Calculated properties

DFT-r2SCAN predicts that CsKRhF₆ (space group P312, no. 149) has a net spin moment of 0.11 μB per atom.
DFT-r2SCAN predicts that Sc₃BSb (space group Pm3̄m, no. 221) has a Sc 3d partial density of states at the Fermi level per eV per Sc atom of 0.77, a B 2p partial density of states at the Fermi level per eV per B atom of 0.049, a Sb 5s partial density of states at the Fermi level per eV per Sb atom of 0.002 and a Sb 5p partial density of states at the Fermi level per eV per Sb atom of 0.014.
DFT-r2SCAN gives MnPd₄PtP (space group P4/mmm, no. 123) an absolute local spin moment on Mn including SOC of 4.21 Bohr magnetons and a total spin moment (SOC included) of 4.51 μB per formula unit.
r2SCAN+U predicts that CePaMoO₆ (space group P3̄1c, no. 163) has a computed Eg of 0.83 eV.
r2SCAN+rVV10 gives Ho₂(CO₃)(OH)₄ (space group P2₁/c, no. 14) a mean net atomic charge of Ho from Bader analysis of 2.27 e, a mean net atomic charge of H from Bader analysis of 0.60 e, a mean net atomic charge of C from Bader analysis of 2.37 e and a mean net atomic charge of O from Bader analysis of -1.33 e.
r2SCAN+rVV10 gives C₁₃H₂₂N₂O₂ (space group P1̄, no. 2) an energy above the hull (EAH) of 86 meV/atom, an E_coh of 4.54 eV per atom and a crystal density of 1.31 g/cm3.
DFT-r2SCAN gives Ca7Tl2PbN2 (space group Cmmm) a formation enthalpy of -0.84 eV per atom.
DFT-r2SCAN predicts that ZrPt₃Al₂ (space group P6₃/mmc, no. 194) has a mean net atomic charge of Zr from Bader analysis of 1.89 e, a mean net atomic charge of Pt from Bader analysis of -2.03 e and a mean net atomic charge of Al from Bader analysis of 2.10 e.
DFT-r2SCAN predicts that IrAuZn₂ (space group P4/mmm, no. 123) has a plasma energy of 5.82 eV, a root-mean-square Fermi velocity of 9.68 ×10⁵ m/s, an electrical resistivity times electron MFP of 14.6 ×10⁻¹⁶ Ω m², a plasma frequency along the direction where it is lowest of 5.34 eV, a maximum plasma energy ħω_p of 6.04 eV and a product of bulk resistivity and mean free path (ρ0λ) along the optimal axis of 13.2 ×10⁻¹⁶ Ω m².
DFT-r2SCAN predicts that HfNb₃Mn₈ (space group Cm, no. 8) has a Hf 5d partial density of states at the Fermi level per eV per Hf atom of 0.67, a Nb 4d partial density of states at the Fermi level per eV per Nb atom of 1.09 and a Mn 3d partial density of states at the Fermi level per eV per Mn atom of 0.51.
DFT-r2SCAN gives Sr₂Fe₂As₂N (space group C2/m, no. 12) a nearest-neighbour Fe–N distance of 1.84 Å, a nearest-neighbour Fe–As distance of 2.45 Å and a nearest-neighbour Sr–N distance of 2.73 Å.
r2SCAN+rVV10 gives Fr3GeS3 (space group C2/m) a formation enthalpy of -1.19 eV per atom.
DFT-HSE06 predicts that SrSiP2 (space group I-42d) has a computed minimum direct energy gap of 1.92 eV and a computed SOC-corrected band gap of 1.91 eV.
DFT-r2SCAN predicts that Sc₃Ni₇Si₄ (space group C2/m, no. 12) has a ⟨V_Bader⟩(Sc) of 10.1 Å3, a ⟨V_Bader⟩(Ni) of 13.7 Å3 and a ⟨V_Bader⟩(Si) of 14.5 Å3.
r2SCAN+rVV10 gives NdYbSe₃ (space group Cmcm, no. 63) a bulk-to-shear modulus ratio of 2.47, a longitudinal elastic wave velocity (vl) of 3.80 km/s, a transverse elastic wave velocity vt of 1.95 km/s, an average sound velocity of 2.18 km/s, a Debye temperature of 219 K and a minimum lattice thermal conductivity κ_min of 0.49 W/(m K).
DFT-r2SCAN predicts that Sr₃Mg₄Au₄ (space group Immm, no. 71) has an EFG tensor eigenvalue Vzz for Mg of -0.64 ×10²¹ V/m², a Mg-site field-gradient asymmetry parameter of 0.43, a magnitude of the Mg quadrupole coupling constant of 3.09 MHz and a highest nuclear quadrupole resonance frequency of magnesium of 0.896 MHz.
DFT-r2SCAN predicts that SrMg3Pd2 (space group P6/mmm) has a ⟨V_Bader⟩(Sr) of 20.6 Å3, a ⟨V_Bader⟩(Mg) of 9.5 Å3 and a ⟨V_Bader⟩(Pd) of 41.2 Å3.
DFT-r2SCAN gives AuTaS₂ (space group P6₃/mmc, no. 194) an Au 5d partial density of states at the Fermi level per eV per Au atom of 0.014, a Ta 5d partial density of states at the Fermi level per eV per Ta atom of 0.23 and a S 3p partial density of states at the Fermi level per eV per S atom of 0.026.
DFT-r2SCAN predicts that HgInF6 (space group P-1) has an n-type DOS effective mass of 17 mₑ, an effective DOS Nc (T = 300 K) of 1.7e+21 cm⁻³, an energy of the next same-spin conduction band above the lowest conduction band of 3.00 eV, a mh of 4.0 mₑ, a DOS effective mass m*_DOS (holes) of 4.9 mₑ and an effective density of states in the valence band at room temperature of 2.8e+20 cm⁻³.
DFT-r2SCAN predicts that CoRh₂Ir (space group Cm, no. 8) has an absolute local spin moment on Co including SOC of 2.07 Bohr magnetons.
DFT-r2SCAN predicts that La₂PdGa₃Al₄ (space group P4̄m2, no. 115) has a CIE 1976 lightness of 82, a CIELAB a* (+ red, − green) of -1, a CIELAB yellow-blue coordinate b* of 4 and a CIELAB chroma C* of 4.
r2SCAN+U predicts that h-thulium manganite has a nearest-neighbour Mn–O distance of 1.87 Å and a nearest-neighbour Tm–O distance of 2.23 Å.
DFT-r2SCAN gives Sc₅Cu (space group C2/m, no. 12) a formation enthalpy of -0.03 eV per atom.
r2SCAN shifted to the HSE06 gap gives orthorhombic Y2TiO5 (space group Pnma) a RI (long-wavelength limit) of 1.97, an electronic dielectric constant of 3.86, a refractive index at a wavelength of 589 nm of 2.00, a double refraction at long wavelengths of 0.015, a birefringence Δn at 589 nm of 0.016 and an Abbe number of 38.
r2SCAN+rVV10 predicts that Cs₃B₃Se₁₀ (space group P1̄, no. 2) has a me* of 2.80 mₑ.
DFT-r2SCAN gives the Mössbauer hyperfine parameters of 193Ir in Y₅RhIr₄ (space group P4/mmm, no. 123) a ⟨δ⟩ relative to Ir metal of 1.41 mm/s.
r2SCAN shifted to the HSE06 gap+SOC predicts that CsBiBeS₃ (space group P2₁/m, no. 11) has a computed blueshift of the absorption onset from the bandgap of 0.14 eV, a photon energy hν at the 10 per micron onset of direct absorption of 2.37 eV, a 589 nm absorption coefficient due to k-conserving transitions of 0.00 per μm and a photovoltaic efficiency limit of a 0.5 μm film from direct optical transitions of 17.3 %.
r2SCAN+rVV10 predicts that C₁₅H₁₆INO₃ (space group P2₁, no. 4) has a ⟨V_Bader⟩(C) of 8.9 Å3, a ⟨V_Bader⟩(H) of 6.4 Å3, a ⟨V_Bader⟩(O) of 16.8 Å3, a ⟨V_Bader⟩(N) of 10.9 Å3 and a ⟨V_Bader⟩(I) of 46.6 Å3.
DFT-r2SCAN predicts that Ca₂Ga₃Al₅ (space group P4̄m2, no. 115) has a Ca 3d partial density of states at the Fermi level per eV per Ca atom of 0.19, a Ga 4s partial density of states at the Fermi level per eV per Ga atom of 0.070, a Ga 4p partial density of states at the Fermi level per eV per Ga atom of 0.19 and an Al 3p partial density of states at the Fermi level per eV per Al atom of 0.18.
r2SCAN+rVV10 gives CsYZnSe₃ (space group Cmcm, no. 63) a B0 of 29 GPa.
DFT-r2SCAN gives Rb₃Co₂H₉ (space group P6₃/mmc, no. 194) an EFG tensor eigenvalue Vzz for Co of 0.23 ×10²¹ V/m², a Co-site field-gradient asymmetry parameter of 0.00, a magnitude of the Co quadrupole coupling constant of 2.36 MHz and a highest nuclear quadrupole resonance frequency of cobalt of 0.506 MHz.
DFT-r2SCAN predicts that Y₂Ni (space group C2/m, no. 12) has a volume of 24.5 Å³/atom.